Calculated properties

Formula, System, Method, Remark, Result
+2 charge state of the peroxide created when holes self-trap in amorphous 3:2:1 In-Ga-Zn oxide, "on atoms within a few Å of an O site at the top of the valence band, originally bonded to Zn at 1.90 Å, Ga at 1.90 Å, Zn at 1.97 Å, In at 2.18 Å, Fermi level at the conduction band minimum, against the perfect film", HSE06, "a learned potential made the glass; not checked against measurements, and a related check on crystals missed; one site in one model", formation energy (charge +2) 3.03 eV
"F_i defect in amorphous In-Zn oxide, cation ratio In:Zn = 1:2", "fluoride site in the -1 state, F bound to 2 In (2.19, 2.34 Å), EF at the CB edge, ref. ½F2", HSE06 (relaxed in HSE06), a learned potential made the glass; not checked against measurements; one site in one model, formation energy (charge -1) -3.31 eV
cyclic CH2CH2CHCHCH adsorbed on the Cu(111) surface, -, rev-vdW-DF2, this method missed its lab check, formation energy (against CH4(g) and H2(g)) 5.08 eV
interstitial F in amorphous In-Ga-Zn oxide (In:Ga:Zn = 10:1:1), "at a site where it rests at charge -1 as a fluoride ion, with F bonded to In at 2.20 Å, Ga at 2.22 Å, In at 2.25 Å, In at 2.47 Å, Fermi level at the conduction band minimum, against ½F2", HSE06, a learned potential made the glass; not checked against measurements; one site in one model; includes a lasting rearrangement of the glass, formation energy (charge -1) -2.43 eV
CCHCHCC(C)O on the (211) surface of iridium, -, r²SCAN+rVV10//rev-vdW-DF2, the same calculation in rev-vdW-DF2 missed its lab check, "formation energy (against CH4(g), H2O(g) and H2(g)) 7.30 eV"
WO(CH3)Cl3 on the (110) surface of tungsten, -, r²SCAN+rVV10//rev-vdW-DF2, "the same calculation in rev-vdW-DF2 missed its lab check; some starts fell apart, so it may be short-lived", "formation energy (against W(s), CH4(g), HCl(g), H2O(g) and H2(g)) -4.87 eV"
"MoO* on C-precovered Mo(110), 7.1 C nm⁻²", in-plane cell area 1.12 nm², rev-vdW-DF2, "this method missed its lab check on clean surfaces; the surface itself rearranges; the layer rearranges into a higher form than its reference, and a lower one may exist; the layer has a lower arrangement that the search missed; the search may have missed a lower arrangement of the layer; may include a further rebuilding of the surface", "formation energy (against Mo(s), H2O(g) and H2(g)) -2.26 eV; change in adsorption energy from the clean surface (positive if weaker) -2.01 eV"
RuO(acac)* on Ru(0001), acac: acetylacetonate, r²SCAN+rVV10//rev-vdW-DF2, the same calculation in rev-vdW-DF2 missed its lab check, "formation energy (against Ru(s), CH4(g), H2O(g) and H2(g)) 5.06 eV"